Computed values

formula  space group  system  method  strain energy E_s [meV/atom]  mean in-plane stress σ_∥ (positive = tensile) [GPa]
ordered Sb2S1.5Se1.5  P21/m, monoclinic  biaxial ε_∥ = +0.5%, (001) plane  PET-MAD-S 1.6+D3(BJ) (machine-learned potential)  0.271  0.329